Calculations on a pair made of a substitutional C impurity at the O site and a substitutional F impurity at the O site (C_O–F_O) in o-HfO2 (space group Pca21, no. 29) (lowest-energy configuration for each charge state) with HSE06 (remark: unreliable, as a carrier is only weakly bound; not checked against measurements) yield a linear strain dependence of the formation energy under in-plane biaxial tension on (001), defect charge -3, Fermi level pinned at the valence band edge of -124 meV/% and a slope of defect formation energy vs. tensile strain, uniaxial stress along [100], charge -3, Fermi level at the valence band edge of 24 meV/%.

Calculations on Pd on Si's site in α-quartz SiO2 (space group P3221) (in its lowest form at each charge) with HSEsol (remark: the supercell may bias an open shell's anisotropy; not checked against measurements) yield a linear strain dependence of the formation energy under in-plane biaxial tension on (001), defect charge -1, Fermi level pinned at the valence band edge of -79 meV/%, a strain derivative of the defect formation energy for uniaxial stress along [100] (tensile strain positive), charge state -1, E_F at the VBM, minimum over defect orientations of -43 meV/% and a max ∂E_form/∂ε for [100] uniaxial stress, tension positive, maximum taken over orientations, charge state q = -1, ε_F = VBM of -19 meV/%.